Computed values

NiAl(111) grown on PdCu3(110), coincidence cell 4 by r²SCAN+rVV10 -> ideal work of separation (W_sep) 4.05 J m-2, shortest distance across the interface 2.38 Å, work function difference (NiAl minus PdCu3) -0.0827 eV
NiS(02-21) grown on Ba2ZrS4(001) by r²SCAN+rVV10 (remark: this method failed a lab check: work of separation) -> ideal work of separation (W_sep) 0.814 J m-2
TiAl(101)/SrCaSi(001) Schottky contact by r²SCAN+rVV10 with HSE06 band edges (remark: this method failed a lab check: a barrier's change between two metals on one substrate) -> ΦBn 0.569 eV, ΦBp 0.272 eV
C5HfZr5 (C2/m), partner: sapphire(0001), face: (0 1 0) by a learned potential, on a structure that it relaxed and DFT didn't -> interfacial adhesion work W_adh with α-alumina (0001) (MLIP energies and relaxed geometry, without DFT relaxation) 1.23 J m-2, adhesion-to-cohesion ratio on sapphire(0001) from a machine-learned interatomic potential (structure optimised by the potential, not by DFT) 0.31, MLFF interface energy on a sapphire(0001) substrate (structure relaxed by the MLFF only) 2.70 J m-2
YNiSb(110) grown on MoO3(100) by r²SCAN+rVV10 -> ideal work of separation (W_sep) 1.87 J m-2, shortest distance across the interface 1.96 Å, interfacial dipole energy -2.68 eV
Sc2O3(110) grown on Si3Ge(112) [diamond structure (110)] by r²SCAN+rVV10 with HSE06 band edges -> valence band step from Si3Ge to Sc2O3 -3.61 eV, conduction band step from Si3Ge to Sc2O3 1.25 eV
cubic La2O3(110) grown on BaSnO3(110) by r²SCAN+rVV10 with HSE06 band edges -> valence band step from BaSnO3 to La2O3 1.28 eV, conduction band step from BaSnO3 to La2O3 3.61 eV
TaRuSb(110) grown on RbMnF3(110), coincidence cell 2 by r²SCAN+rVV10 with HSE06 band edges -> valence band step from RbMnF3 to TaRuSb 2.80 eV, conduction band step from RbMnF3 to TaRuSb -1.44 eV
As2CaP (P-1) by DFT-r2SCAN -> E_f -0.70 eV/atom
BaSi6 on Si(001) by r²SCAN with HSE06 band edges -> ΦBn 0.581 eV, ΦBp 0.538 eV
interface between V(110) and LaOBr(001) (matlockite structure) by r²SCAN+rVV10 (remark: this method failed a lab check: a work of adhesion's change between two substrates) -> separation work 0.730 J m-2, Wad (capped at 2γ_metal) 0.732 J m-2, angle of contact 139 °
R-3m RbTmS2(0001) on Pm-3m BaSnO3(100), fit 2 by r²SCAN+rVV10 with HSE06 band edges (remark: 4f levels left out) -> valence band step from BaSnO3 to RbTmS2 2.17 eV, conduction band step from BaSnO3 to RbTmS2 2.76 eV